DFT-HSE06 gives Zr on Si's site next to Zr on Si's site in α-quartz SiO2 in P3221 (net spin 1 μB at charge +1 and 0 μB at charge 0) (remark: it has rearranged away from the named sites; the pair isn't bound at some charges; from an extrapolated curve; such values missed their lab check) an energy released on relaxing charge state +1 from the equilibrium geometry of charge state 0 to its own of 1.75 eV. DFT (LDA) gives polar orthorhombic (Pca21) HfO2 with Sc on 6.25% of the cation sites and H on 3.12% of the anion sites (stress-free, one quasi-random Hf30Sc2O62H2 cell) an average low-frequency dielectric constant at constant strain of 20.7, an εaa(0) at fixed strain, a being the long axis of 18.6, a static dielectric constant along b at fixed strain of 22.4 and a static dielectric constant along the polar c axis at fixed strain of 21.2. DFT-r2SCAN gives a complex of a vacant O site and a N substitutional on O in HfSiO4 in I4_1/amd (in its lowest form at each charge) (remark: its two charges lie on unlike sites or axes; not checked against measurements) a (+/−) transition level above the valence band of 2.88 eV, a ∂(ε(+1/-1) − E_VBM)/∂P of -9 meV/GPa and a shift per unit pressure of the (+1/-1) trap depth measured from the conduction band edge, EC − ET of 34 meV/GPa. rev-vdW-DF2 predicts that Ni(CO)4(g) + 2 Al(CH3)2Cl(g) → NiAl(s) + Al(CH3)Cl2(g) + 4 CO(g) + 3 CH3(g) (remark: this method missed its lab check, putting depositions too far uphill) has a ΔE_rxn (electronic) of 7.09 eV, a Gibbs free energy change at 200 °C for gaseous reactants and products each at 1 bar of 3.49 eV, a Gibbs free energy change at 300 °C for gaseous reactants and products each at 1 bar of 2.83 eV and a Gibbs free energy change at 400 °C for gaseous reactants and products each at 1 bar of 2.18 eV. DFT-HSE06 predicts that interstitial O atom in the vicinity of the a-Al2O3/a-InGaZnO4 interface (4.4 Å into the amorphous InGaZnO4 from interface 1, bonded to 2 O at charge +2, bonded to 2 Ga + 1 Zn at charge -2) (remark: one site in one model; the defect moves or rebonds away from this site) has a net spin magnetic moment in charge state -1 of 1 μB, a nearest-neighbor distance of the O atom, to Ga, charge state -1 of 1.825 Å, an IAO charge of the O atom, charge state -1 of -0.92 e and a largest Hirshfeld atomic magnetic moment, on O, in charge state -1 of 0.51 μB. DD-RSH-CAM gives an Au substitutional on Ge in Ge4SeS3 in P-1 (an ordered alloy, on the 2i site with 2 S + 1 Se neighbours at a mean 2.48 Å) (remark: spin-orbit coupling matters here, and is left out; less sure for a partly filled d or f shell; a charge may not be stable; this method missed its lab check) a (+/0) donor level above the valence band of 0.05 eV, a (+/0) donor level below the conduction band of 1.52 eV, a (0/−) acceptor level above the valence band of 0.20 eV and a (0/−) acceptor level below the conduction band of 1.37 eV. HSE06-D3(BJ)//r²SCAN+rVV10 predicts that the etch step (*N)SiF3 + HF(g) → *NH + SiF4(g) (HF breaking the last Si-N back bond; once the site has reacted with 2 HF; the site also has a dative bond) on Si3N4(0001) (β phase) covered by NH2 at 6.0 per nm² and NH at 6.0 per nm² (1.50 nm² cell) (remark: not checked against measurements; other bonds change too; the reference surface relaxed to a lower form) has a ΔE_ads before reaction (negative if bound) of -0.69 eV and a reaction energy ΔE = E(separated products) − E(separated reactants) of -0.49 eV. DFT-r2SCAN predicts that C on La's site in cubic La2O3 in Ia-3 (on the 24d site with 6 O neighbours at a mean 2.45 Å) has a Q_Bader(C), q = +1 of 2.32 e and a Q_Bader(C), q = -1 of 1.13 e. DFT-r2SCAN predicts that an O atom (bonded to 3 In; to 2 In and 1 Zn without the defect; 3.57 Å from the defect) at an O vacancy holding one H (charge +1; as H on metal; the missing O was bonded to 3 In and 1 Zn; nearest metals In at 2.3 Å, In at 2.4 Å, In at 2.4 Å, Zn at 2.7 Å and In at 2.9 Å) in amorphous In-Zn mixed oxide with a molar In-to-Zn ratio of 2:1 (remark: such values missed their lab check; a learned potential made the glass; the structure isn't a minimum in HSE06; includes a lasting rearrangement of the glass; the sign means little, as η is near 1) has a C_Q (e²qQ/h) of ¹⁷O of 4.00 MHz and a η (EFG) of 0.93. harmonic transition-state theory on rev-vdW-DF2 gives the reaction MoCp(CO)2(NO)* → Mo(cyclo[CCHCHCHCH])(CO)2(NO)* + H* on Mo(321) precovered with 6.6 CO per nm² (1.67 nm² cell) (remark: this method missed its lab check on clean surfaces' barriers; may be too fast, as any rise to the separated fragments isn't counted) a log10 of the rate constant of the forward reaction in s⁻¹ at 200 °C of -5.0, a log10 of the rate constant of the forward reaction in s⁻¹ at 300 °C of -1.9, a log10 of the rate constant of the forward reaction in s⁻¹ at 400 °C of 0.2 and a base-10 logarithm of the reaction probability per incident gas molecule at 300 °C, if not blocked by the layer of 0.0. r²SCAN+rVV10 gives a short-circuited IrO2(100)/Hf0.5Zr0.5O2(001)/IrO2(100) capacitor with a polar Pca2_1 film and O-terminated electrodes (8 cation planes thick, ordered alloy, rutile IrO2 strained to fit the film, abrupt single-domain model, polarization counted from cubic fluorite, with 1/2 O removed for each outermost cation at its top interface, polarized toward the top interface, at the interface that the polarization points toward) (remark: not checked against measurements; an electrode reconstructed; the film became distorted at an interface; the film reconstructed here) an areal number density of film Zr to electrode Ir contacts of 7.6 per nm², a shortest distance from a film zirconium atom to an electrode iridium atom of 2.78 Å and a mean contact distance between the film's zirconium and the electrode's iridium atoms of 3.19 Å. DFT-HSE06 predicts that a Ge dangling bond (backed by three Ge) with added OH near the interface of GeO2 on Ge(001) (1.4 Å into the Ge from interface 2) (remark: one site in one model; the passivant also bonds to other atoms; its depth differs with its charge) has a net spin magnetic moment in charge state 0 of 0.00 μB. rev-vdW-DF2 predicts that CH3 adsorbed on Al-terminated γ-TiAl(110) precovered with 7.3 I per nm² (1.37 nm² cell) (remark: the surface itself rearranges; the layer rearranges into a lower form than its reference; the layer has a lower arrangement that the search missed; the search may have missed a lower arrangement of the layer; may include a further rebuilding of the surface) has a Bader net charge Q_ads of -0.98 e, a ΔΦ_ads of 0.00 eV and a highest unscaled harmonic adsorbate frequency ω_max of 2892 cm⁻¹. RPBE ΔSCF on r²SCAN+rVV10 geometries predicts that an Al atom (in AlCl2; bonded to 2 Cl, and to 3 Cu of the surface) of the adsorbed product of the step AlCl3 → AlCl2* + Cl* on pristine copper (111) substrate (coverage 1.14 per nm²) (remark: not checked against measurements; the product may have lower forms) has an Al 2p3/2 BE shift from Al with 3 bonded Cl neighbors in AlCl3 vapor (WF of the adsorbate-free surface added) of -4.23 eV. binary-encounter-Bethe (BEB) theory on G0W0 levels//ωB97X-D3(BJ) predicts that gaseous PdOBr (name: bromooxopalladium) (remark: not checked against measurements) has a rate coefficient for ionization by electron impact (Maxwell–Boltzmann distribution, k_BT_e = 2 eV) of 3.3e-16 m³/s, a rate coefficient for ionization by electron impact (Maxwell–Boltzmann distribution, k_BT_e = 3 eV) of 2.7e-15 m³/s, a rate coefficient for ionization by electron impact (Maxwell–Boltzmann distribution, k_BT_e = 5 eV) of 1.7e-14 m³/s and a rate coefficient for ionization by electron impact (Maxwell–Boltzmann distribution, k_BT_e = 10 eV) of 8.3e-14 m³/s. RPBE//rev-vdW-DF2 gives the reaction MoCl4* → MoCl3* + Cl* on Si-terminated Mo3Si(110) precovered with 7.4 CH3 per nm² (1.35 nm² cell) (remark: the layer has a lower arrangement that the search missed; the layer rearranges into a higher form than its reference, and a lower one may exist) a transition-state energy relative to the gas-phase reactant of 4.05 eV. PBE0-D3(BJ)/SMD//B3LYP-D4 with no outer waters predicts that the aqueous conversion of [Cu(C5H7O2)2]⁻ (distorted trigonal planar, singlet, ligand bound by 1 C and 2 carbonyl O) to [Cu(C5H7O2)2(H2O)]⁻ (seesaw, singlet, ligand bound by 3 carbonyl O) (balanced by liquid water; ligand, in any protonation state: acetylacetonate) (remark: not checked against measurements) has a standard Gibbs energy change at 25 °C of 34.1 kJ/mol. r²SCAN+rVV10 gives antipolar orthorhombic (Pbca) Hf0.5Zr0.5O2 co-doped with 6.25 cat.% La and 3.12 cat.% W (stress-free, one quasi-random Zr15Hf14La2WO64 cell) (remark: not checked against measurements) a shortest pseudocubic lattice parameter of 5.052 Å, an intermediate pseudocubic lattice constant of 5.104 Å and a largest pseudocubic lattice parameter of 5.263 Å. harmonic transition-state theory on rev-vdW-DF2 gives Ru(acac)3(a) + O(a) = Ru(acac)2(a) + CH3C(O)2CHC(CH3)O(a) on Ru(10-11) (acac: acetylacetonate) (remark: this method missed its lab check on barriers; close to its periodic image, so may depend on the cell's size; the saddle is only one stage's, and another may be higher; the barrier may be far too high, as the path may not begin at the reactant's lowest pose; DFT didn't follow the whole path) a log10 of the site-normalized forward rate constant in s⁻¹ at unit coverages, 200 °C of -7.9, a log10 of the site-normalized forward rate constant in s⁻¹ at unit coverages, 300 °C of -4.2 and a log10 of the site-normalized forward rate constant in s⁻¹ at unit coverages, 400 °C of -1.5. DFT-HSE06 gives a complex of a vanadium substitutional on Si and a Ga substitutional on Si in 4H-SiC in P6_3mc (4H polytype, charge -1, spin 1/2, on the hexagonal site of Si and the quasi-cubic site of Si, about Cs symmetry, nucleus: Si with 4 C at 1.85 to 1.90 Å, 3.11 Å from the atom with the most spin, mean of 2 alike) a Voronoi atomic spin population ρ of 0.008 electrons, a PAW-sphere s spin population of the atom of 0.003 electrons and a p-projected spin magnetization within the atom's PAW sphere of 0.004 electrons. DD-PBE0 + transition-state theory with r²SCAN prefactors predicts that oxygen vacancy in low-density amorphous InGaZnO4 (5.53 g/cm³) (mean over sites) (remark: a learned potential made the glass; not checked against measurements; in r2SCAN it would probably ionise first at most sites; a larger cell would probably lower r2SCAN's barrier at most sites) has a log10 of the vacancy hop rate (s⁻¹), lowest-barrier hop, charge state 0, 100 °C of -12.3 and a log10 of the vacancy hop rate (s⁻¹), lowest-barrier hop, charge state 0, 400 °C of -0.5. r²SCAN with semicore states predicts that an O atom (bonded to 2 Ga and 1 Zn at 1.85 to 1.99 Å) in amorphous Ga-Zn oxide (Ga:Zn = 2:1) (defect-free, quenched sample 5) (remark: such values missed their lab check; a learned potential made the glass) has a C_Q (e²qQ/h) of ¹⁷O of 5.80 MHz. DD-r²SCAN gives interstitial C in monoclinic ZrO2 in P21/c (net spin 0 μB at charge +4 and 1 μB at charge +3, in a metastable form at charge +4) (remark: one charge is never the lowest (negative U); such values missed their lab check) an energy released on relaxing charge state +4 from the equilibrium geometry of charge state +3 to its own of 2.28 eV, a HR factor, q = +4, starting at the q = +3 geometry of 45, an effective phonon energy ħΩ in charge state +4, along the +4/+3 configuration coordinate of 48 meV, an energy released on relaxing charge state +3 from the equilibrium geometry of charge state +4 to its own of 1.92 eV, a HR factor, q = +3, starting at the q = +4 geometry of 33 and an effective phonon energy ħΩ in charge state +3, along the +4/+3 configuration coordinate of 56 meV. r²SCAN on HSE06 geometries gives a complex of a Ga-on-As antisite and a Ga-on-As antisite in zinc-blende GaAs in F-43m (charge -1, spin 1/2, about C1 symmetry, nucleus: Ga with 3 As at 2.45 to 2.53 Å and 1 Ga at 2.54 Å, 2.54 Å from the atom with the most spin) (remark: sensitive to the k-mesh; rough, as it's sensitive to the k-mesh; the isotropic part lacks core polarization; in a test radical the isotropic part was over 25% off the all-electron value) an A_iso(⁶⁹Ga) of 95.7 MHz and a ⁶⁹Ga anisotropic hyperfine parameter b (A∥ = a + 2b) of 11.1 MHz.